Ca2Pt2Si3 in Cmcm
functional: DFT-r2SCAN
ε2^inter(0.5 eV): 26
ε2^inter(0.75 eV): 16
ε2^inter(1 eV): 17
ε2^inter(1.25 eV): 20
ε2^inter(1.5 eV): 15
ε2^inter(2 eV): 13

LaSc5In4 in P4/mmm
functional: DFT-r2SCAN
CIELAB lightness L*: 80
a*: 0.00
b*: 0.00
C* value in CIELAB color space: 0.00